{"formula": "SrAl4Sb2O12", "sg": "I4/m", "xc": "r²SCAN", "average phonon frequency of the Sr atoms [cm^-1]": 89, "average phonon frequency of the Al atoms [cm^-1]": 429, "average phonon frequency of the Sb atoms [cm^-1]": 254, "average phonon frequency of the O atoms [cm^-1]": 509}
{"formula": "Ag2CdGeS4", "sg": "Pna2_1", "xc": "r²SCAN", "average phonon frequency of the Ag atoms [cm^-1]": 67, "average phonon frequency of the Cd atoms [cm^-1]": 95, "average phonon frequency of the Ge atoms [cm^-1]": 206, "average phonon frequency of the S atoms [cm^-1]": 252}
{"formula": "Cu2Sc2O5", "sg": "Pna2_1", "xc": "r²SCAN", "average phonon frequency of the Cu atoms [cm^-1]": 205, "average phonon frequency of the Sc atoms [cm^-1]": 265, "average phonon frequency of the O atoms [cm^-1]": 429}
{"formula": "InF4", "sg": "C2/m", "xc": "r2SCAN+rVV10", "average phonon frequency of the In atoms [cm^-1]": 172, "average phonon frequency of the F atoms [cm^-1]": 295}
{"formula": "K2CoO2", "sg": "P21/c", "xc": "r2SCAN+U", "average phonon frequency of the K atoms [cm^-1]": 131, "average phonon frequency of the Co atoms [cm^-1]": 201, "average phonon frequency of the O atoms [cm^-1]": 341}
{"formula": "CuCrSbO6", "sg": "P42nm", "xc": "r2SCAN+U", "average phonon frequency of the Cu atoms [cm^-1]": 251, "average phonon frequency of the Cr atoms [cm^-1]": 315, "average phonon frequency of the Sb atoms [cm^-1]": 222, "average phonon frequency of the O atoms [cm^-1]": 462}
{"formula": "CsCl-type MnNi", "xc": "r²SCAN", "average phonon frequency of the Mn atoms [cm^-1]": 216, "average phonon frequency of the Ni atoms [cm^-1]": 198}
{"formula": "PrRu2P2", "sg": "I4/mmm", "xc": "r²SCAN", "average phonon frequency of the Pr atoms [cm^-1]": 95, "average phonon frequency of the Ru atoms [cm^-1]": 189, "average phonon frequency of the P atoms [cm^-1]": 313}
{"formula": "Cu2AlCrO4", "sg": "P-3m1", "xc": "r2SCAN+U", "average phonon frequency of the Cu atoms [cm^-1]": 169, "average phonon frequency of the Al atoms [cm^-1]": 410, "average phonon frequency of the Cr atoms [cm^-1]": 331, "average phonon frequency of the O atoms [cm^-1]": 523}
{"formula": "CuCrHfS4", "sg": "Imma", "xc": "r²SCAN", "average phonon frequency of the Cu atoms [cm^-1]": 129, "average phonon frequency of the Cr atoms [cm^-1]": 217, "average phonon frequency of the Hf atoms [cm^-1]": 105, "average phonon frequency of the S atoms [cm^-1]": 273}
{"formula": "Hg3ZrSe2Cl6", "sg": "P2_1/c", "xc": "r2SCAN+rVV10", "average phonon frequency of the Hg atoms [cm^-1]": 71, "average phonon frequency of the Zr atoms [cm^-1]": 174, "average phonon frequency of the Se atoms [cm^-1]": 169, "average phonon frequency of the Cl atoms [cm^-1]": 154}
{"formula": "Ca10(PO4)6Se", "sg": "P-3", "xc": "r²SCAN", "average phonon frequency of the Ca atoms [cm^-1]": 206, "average phonon frequency of the P atoms [cm^-1]": 644, "average phonon frequency of the O atoms [cm^-1]": 493, "average phonon frequency of the Se atoms [cm^-1]": 134}
{"formula": "Al5O8", "sg": "P6_3mc", "xc": "r²SCAN", "average phonon frequency of the Al atoms [cm^-1]": 398, "average phonon frequency of the O atoms [cm^-1]": 508}
{"formula": "monoclinic Rb2KYF6", "xc": "r²SCAN", "average phonon frequency of the Rb atoms [cm^-1]": 75, "average phonon frequency of the K atoms [cm^-1]": 149, "average phonon frequency of the Y atoms [cm^-1]": 198, "average phonon frequency of the F atoms [cm^-1]": 219}
{"formula": "ZrTeO5", "sg": "C2/c", "xc": "r²SCAN", "average phonon frequency of the Zr atoms [cm^-1]": 225, "average phonon frequency of the Te atoms [cm^-1]": 274, "average phonon frequency of the O atoms [cm^-1]": 456}
{"formula": "MgCr4Se8", "sg": "F-43m", "xc": "r²SCAN", "average phonon frequency ⟨ω⟩ [cm^-1]": 166, "Debye temperature from the mean phonon frequency [K]": 318, "maximum phonon gap [cm^-1]": 50, "zero-point vibrational energy [meV atom⁻¹]": 30.8, "specific heat cv at 298 K [J/g·K]": 0.353}
{"formula": "GeSbTe3", "sg": "R-3", "xc": "r2SCAN+rVV10", "average phonon frequency of the Ge atoms [cm^-1]": 183, "average phonon frequency of the Sb atoms [cm^-1]": 90, "average phonon frequency of the Te atoms [cm^-1]": 91}
{"formula": "TlGdS2", "sg": "R-3m", "xc": "r2SCAN+rVV10", "average phonon frequency of the Tl atoms [cm^-1]": 44, "average phonon frequency of the Gd atoms [cm^-1]": 108, "average phonon frequency of the S atoms [cm^-1]": 208}
{"formula": "HoMoO4Cl", "sg": "C2/m", "xc": "r²SCAN", "average phonon frequency of the Ho atoms [cm^-1]": 125, "average phonon frequency of the Mo atoms [cm^-1]": 306, "average phonon frequency of the O atoms [cm^-1]": 434, "average phonon frequency of the Cl atoms [cm^-1]": 168}
{"formula": "VRh", "sg": "Cmmm", "xc": "r²SCAN", "average phonon frequency of the V atoms [cm^-1]": 218, "average phonon frequency of the Rh atoms [cm^-1]": 170}
{"formula": "Rb2TcF6", "sg": "P-3m1", "xc": "r²SCAN", "average phonon frequency of the Rb atoms [cm^-1]": 80, "average phonon frequency of the Tc atoms [cm^-1]": 264, "average phonon frequency of the F atoms [cm^-1]": 284}
{"formula": "SrCa4O5", "sg": "C2/m", "xc": "r²SCAN", "average phonon frequency of the Sr atoms [cm^-1]": 161, "average phonon frequency of the Ca atoms [cm^-1]": 231, "average phonon frequency of the O atoms [cm^-1]": 337}
{"formula": "half-Heusler MgNiSb", "sg": "F-43m", "xc": "r²SCAN", "average phonon frequency of the Mg atoms [cm^-1]": 237, "average phonon frequency of the Ni atoms [cm^-1]": 167, "average phonon frequency of the Sb atoms [cm^-1]": 128}
{"formula": "ordered InAs0.75P0.25", "sg": "Pmm2", "xc": "r2SCAN+rVV10", "average phonon frequency of the In atoms [cm^-1]": 121, "average phonon frequency of the As atoms [cm^-1]": 175, "average phonon frequency of the P atoms [cm^-1]": 284}